Simulation summary

At the ensemble Monte Carlo (on r2SCAN's valleys corrected by HSE06, with an input set by hand) level, BaAl2Te4 in P4/nbm (bands: hse06, direction: fastest, kelvin: 300, field: 100, length: 50, screening: 0.069) (remark: with an input chosen by hand) shows an electron v_avg from x = 0 to 50 nm under an applied field of 100 kV/cm of 1.13 10⁷ cm/s and a Monte Carlo electron mobility along the field of 160 cm2/V·s.
At the perturbation theory (r2SCAN) level, MgCd7O8 in P3m1 shows a high-frequency dielectric constant used as input to AMSET of 5.6.
According to PBEsol, the (310) surface plane of Y2MgGa2 in P4/mbm has a surface energy γ of 1.30 J m-2.
According to r2SCAN, the (101) surface plane of Sc4O4TeS2 in Amm2 (remark: may be polar) has a surface energy γ of 0.54 J m-2.
At the r2SCAN+rVV10 level, chalcopyrite magnesium silicon arsenide shows a κph,a (300 K, r2SCAN BTE) of 19.75 W/(m·K), a κ_lat,b (300 K, BTE, r2SCAN) of 19.75 W/(m·K), a lattice contribution to the c-axis thermal conductivity at room temperature from Boltzmann transport theory at the r2SCAN level of 19.78 W/(m·K), a phonon mean free path at which the normalized cumulative κL reaches 0.5 (BTE with r2SCAN, T = 300 K) of 217.0 nm, a lattice contribution to the thermal conductivity at room temperature (directional average, single isotope per element, r2SCAN + BTE) of 19.98 W/(m·K) and a 4ph scattering rate Γ_4ph normalised by the total rate for heat-carrying modes at room temperature (BTE with r2SCAN force constants) of 10.4 %.
According to Boltzmann equation in r2SCAN, MgPtAu2O4 in C2/m (temperature: 300, grain: 20) has an orientation-averaged phonon thermal conductivity at room temperature from r²SCAN Boltzmann transport calculations of 23.84 W/(m·K), a minimum principal component of κph(300 K) from the BTE at the r²SCAN level of 11.81 W/(m·K), a max-to-min anisotropy ratio of the phonon thermal conductivity at room temperature from r²SCAN BTE calculations of 2.71, a mean relative phonon linewidth at room temperature (BTE, r2SCAN) of 0.72 %, a relative coherence contribution to the lattice thermal conductivity at room temperature (BTE, r2SCAN) of 0.43 % and a r²SCAN κl,avg at room temperature and grain size d = 20 nm of 6.42 W/(m·K).
According to r2SCAN, the (010) surface plane of Mn3As in Cmcm has a work function of 4.16 eV.
At the HSE06+D3 level, bismuth diselenide (BiSe2) in C2/m shows an atomic volume of 25.7 Å3/atom.